DFT results

formula & symmetry & theory & remark & formation energy [eV/atom] \\
\hline
BiVO$_{5}$ & C2/c, No. 15 & DFT (r2SCAN) & - & -1.61 \\
Ge$_{3}$Si$_{7}$ & Imm2, No. 44 & hybrid DFT (HSE06) & - & 0.01 \\
RhRuBa$_{2}$Ge$_{2}$ & P$\bar{4}$m2, No. 115 & hybrid DFT (HSE06) & doubtful: it includes the strain energy of another functional's geometry & -0.68 \\
NbGaCa$_{2}$O$_{6}$ & I4/m, No. 87 & MACE-MPA-0+D3(BJ) (machine-learned potential) & - & -2.87 \\
Ga4PAs3 & P3m1 & PET-OMat-S (machine-learned potential) & - & -0.34 \\
Re$_{2}$S$_{3}$Se & Pm, No. 6 & HSE06+D3(BJ) & - & -0.49 \\
ScPdSi & P-6m2 & DFT-LDA & - & -1.02 \\
Ga$_{2}$Ni$_{4}$HfY & P$\bar{6}$m2, No. 187 & hybrid DFT (HSE06) & - & -0.60 \\